DFT results

Formula; Symmetry; Theory; Remark; E_f [eV atom⁻¹]
CaPtP; P-6m2; MS2; doubtful: it includes the strain energy of another functional's geometry; -1.00
Ca2Ag3; Immm; PET-OMat-S (machine-learned potential); -; -0.31